r2SCAN run on KPd(SO4)2 [C2/m] finished: cell volume per atom = 14.2 Å³/atom
r2SCAN run on AgAl₂ [#129] finished: cell volume per atom = 16.3 Å³/atom